Simulation summary

melt-quenched amorphous InGaZnO<sub>4</sub> (quench rate 270 K/ps), In atom (bonded to 4 O; to 5 O without the defect; 3.07 Å from the defect) at an O vacancy (charge +2; the missing O was bonded to 1 In and 2 Zn; nearest metals Zn at 2.6 Å, Zn at 2.7 Å, In at 3.1 Å, Zn at 3.5 Å and Ga at 3.6 Å); r2SCAN (remark: such values missed their lab check, which had only other elements; a learned potential made the glass; includes a lasting rearrangement of the glass); quadrupole coupling constant C_Q of ¹¹⁵In: -298 MHz; EFG tensor asymmetry: 0.61